Computed values

r²SCAN+rVV10 run on Q³ α-cristobalite SiO2(101) surface (4.9 SiOH nm⁻²), band of the C-C stretch of CH bonded to two C and Ru (mixed with the bend of CH bonded to two C and Ru; the lower in wavenumber of 2 such; 2 modes per cell) at the reacting site before the step O-Ru(EtCp)* + N2H4 → O-Ru(NHNH2)* + EtCpH (earlier: Ru(EtCp)(dmpd) binds at O-H and loses dmpd as Hdmpd; dmpd = 2,4-dimethylpentadienyl), slab model with a cell area of 1.6 nm² finished: mean length of the stretching bonds = 1.434 Å, Cartesian force constant between the bond's two atoms (along the bond) = 27.6 eV/Å², share of the named motion in the band = 60 %